Within r2SCAN+rVV10, the reaction ZrCp(NMe2)3 → Zr(C5H5)(NMe2)2* + NMe2* (dissociative adsorption) on bare β-Si3N4(0001) (1.50 nm² cell) is found to have a pre-reaction HOMO level of the slab relative to E_vac of -6.21 eV, an E_LUMO of the slab vs. vacuum (before the step) of -3.34 eV, a μz(TS) − μz(initial surface) per cell with z pointing out of the surface of 1.80 e Å and a Hirshfeld charge Q_Hirsh (reacting Si, TS) of 0.44 e.

Within r2SCAN+rVV10, the reaction O-GaMe2* + MeNH2 → O-GaMe(NHMe)* + CH4 (co-reactant's ligand exchange; following O-H* + GaMe3 → O-GaMe2* + CH4; the grafted Ga is bonded to one O and one OH of the surface) on α-cristobalite SiO2(101) at a hydroxyl coverage of 4.9 nm⁻² (one OH per silanol Si) (1.63 nm² cell) is found to have an E_HOMO (slab, vs. vacuum, after reaction, any gas product removed) of -5.92 eV, an E_LUMO of the reacted slab vs. vacuum (any gas-phase product removed) of -1.19 eV and a net change over the step in the simulation cell's out-of-plane dipole (positive outwards, initial surface to final surface, any gas-phase product removed) of 0.39 e Å.

The reaction O-H* + O-B(OH)2* → (O)2B(OH)* + H2O (condensation; following O-H* + BCl3 → O-BCl2* + HCl and then O-BCl2* + H2O → O-BCl(OH)* + HCl and then O-BCl(OH)* + H2O → O-B(OH)2* + HCl; the grafted B is bonded to one O of the surface) on α-Al2O3(0001) hydroxylated to 15.3 bridging OH/nm² (1.37 nm² cell) was studied in r2SCAN+rVV10, where its pre-reaction HOMO level of the slab relative to E_vac equals -5.78 eV, its E_LUMO of the slab vs. vacuum (before the step) equals -0.68 eV and its μz(TS) − μz(initial surface) per cell with z pointing out of the surface equals -0.27 e Å.

Within r2SCAN+rVV10, the etch step (*Si)2(*SiH)Si• + CCl4(g) → (*Si)2(*SiH)SiCl + CCl3(g) (the dangling bond taking Cl from CCl4) on (2×1) Si(100) with one hydrogen atom chemisorbed on each atom of the surface dimers (1.18 nm² cell) (remark: its k-points omit Γ, so the gap may be too wide) is found to have an E_HOMO (slab, before reaction, vs. vacuum) of -5.10 eV, an energy of the lowest unoccupied state of the initial slab, referenced to vacuum of -3.97 eV, a highest occupied eigenvalue of the reacted slab, referenced to the vacuum level, with no gas-phase products present of -5.45 eV and an E_LUMO − E_vac of the slab (after the step, any gaseous product desorbed) of -3.78 eV.

The etch step ClF3(g) → ClF2 (on 1 O) + F (on 1 Sn) (ClF3 breaking its Cl-F bond) on bare SnO2 rutile (110) (1.29 nm² cell) was studied in r2SCAN+rVV10 (remark: sensitive to the slab's thickness), where its E_HOMO (slab, before reaction, vs. vacuum) equals -7.83 eV, its energy of the lowest unoccupied state of the initial slab, referenced to vacuum equals -6.43 eV and its change Δp in the outward component of the cell's electric dipole moment from the starting surface to the final state with products adsorbed equals -0.15 e Å.

Within r2SCAN+rVV10, the etch step F2(g) → F (on a further Ge and a further Si) + F (on the site's neighbour Si), with the surface's Ge-Si parted (the first reaction of F2 near the Ge-Si dimer bond of (*Ge)(*Si)(*SiF)GeF) on Si0.5Ge0.5(100)-(2×1), with one F on each dimer atom (at a site with one Ge that starts bonded to F at 1.75, Si at 2.40, Si at 2.47 and Ge at 2.44 Å, 1.22 nm² cell) (remark: its k-points omit Γ, so the gap may be too wide; one random arrangement of the alloy) is found to have an E_HOMO (slab, before reaction, vs. vacuum) of -7.05 eV and an energy of the lowest unoccupied state of the initial slab, referenced to vacuum of -5.64 eV.

Within r2SCAN+rVV10, the etch step COF2(g) → COF (on 1 Mg and 1 O) + F (on 2 Mg), with the surface's Mg-O parted (COF2 breaking its C-F bond) on bare (100)-oriented MgO substrate (1.41 nm² cell) is found to have an E_HOMO (slab, before reaction, vs. vacuum) of -5.47 eV and an energy of the lowest unoccupied state of the initial slab, referenced to vacuum of -1.40 eV.

The etch step *ZrF + HF(g) → *ZrF-F + H (on 1 O), where F is shared with Zr (HF splitting its H-F bond; once the site has reacted with 1 HF) on bare (001) surface of monoclinic ZrO2 (1.07 nm² cell) was studied in r2SCAN+rVV10 (remark: the surface is metastable, as it has a lower form), where its E_HOMO (slab, before reaction, vs. vacuum) equals -7.58 eV, its energy of the lowest unoccupied state of the initial slab, referenced to vacuum equals -3.63 eV and its change Δp in the outward component of the cell's electric dipole moment from the starting surface to the final state with products adsorbed equals 0.00 e Å.

The etch step *Al + *OH + HI(g) → *Al-I + H2O(g) (HI turning OH into H2O) on OH/H2O-terminated AlN(0001) (3:1 ratio, all topmost Al sites occupied) (1.00 nm² cell) was studied in r2SCAN+rVV10 (remark: one edge is a state of the slab's back; other bonds change too; the polar slab has an unscreened field; the surface is metastable, as it has a lower form), where its highest occupied eigenvalue of the reacted slab, referenced to the vacuum level, with no gas-phase products present equals -6.42 eV and its E_LUMO − E_vac of the slab (after the step, any gaseous product desorbed) equals -3.72 eV.

The etch step (*Ge)2(*GeH)GeCl + HF(g) → (*Ge)2GeClF + *GeH2 (HF breaking the Ge-Ge dimer bond) on Ge(100)-(2×1), with one H on each dimer atom (1.28 nm² cell) was studied in r2SCAN+rVV10 (remark: its k-points omit Γ, so the gap may be too wide), where its E_HOMO (slab, before reaction, vs. vacuum) equals -5.22 eV and its energy of the lowest unoccupied state of the initial slab, referenced to vacuum equals -3.83 eV.

A neutral Sb atom on N's site in H-covered AlN(0001) (H on three top atoms in four, 1.00 nm² cell) was studied in r2SCAN+rVV10 (remark: includes a rearrangement of the surface; its k-points omit Γ, so the gap may be too wide), where its slab HOMO level with Sb in the first subsurface atomic layer, relative to vacuum equals -6.99 eV, its E_LUMO of the slab with Sb in the second atomic layer, referenced to the vacuum level equals -4.45 eV, its highest occupied level of the slab (with Sb in the fourth atomic layer, relative to vacuum) equals -7.50 eV and its lowest unoccupied level of the slab (with Sb in the fourth atomic layer, relative to vacuum) equals -4.44 eV.

Within r2SCAN+rVV10, the etch step Cl2(g) → Cl (on 1 Ge) + Cl (on 1 O) (Cl2 breaking its Cl-Cl bond) on bare GeO2 rutile (110) (1.07 nm² cell) (remark: sensitive to the slab's thickness) is found to have an E_HOMO (slab, before reaction, vs. vacuum) of -8.28 eV, an energy of the lowest unoccupied state of the initial slab, referenced to vacuum of -6.02 eV and a change in the slab's outward dipole per simulation cell on going from the unreacted surface to the saddle point of 0.08 e Å.

Within r2SCAN+rVV10, the etch step *OH + *OH → *O + H2O(g) (H2O forming from OH and a neighbouring OH; once the site has reacted with 2 HF) on bare β-Ga2O3(010) (1.37 nm² cell) (remark: the surface is metastable, as it has a lower form) is found to have a highest occupied eigenvalue of the reacted slab, referenced to the vacuum level, with no gas-phase products present of -6.98 eV, an E_LUMO − E_vac of the slab (after the step, any gaseous product desorbed) of -5.16 eV and a change in perpendicular dipole moment per cell from the starting surface to the end of the step (positive towards the vacuum, any evolved gas removed) of -0.46 e Å.